First-principles data

[r2SCAN meta-GGA] Co at the Σ7 (321)[-111] symmetric tilt grain boundary in fcc Rh, substituting for Rh 0.5 Å from the boundary plane, one solute atom per 0.81 nm² (remark: this method missed its lab check): segregation energy ΔE_seg from a bulk Rh substitutional site (negative if bound) = -0.22 eV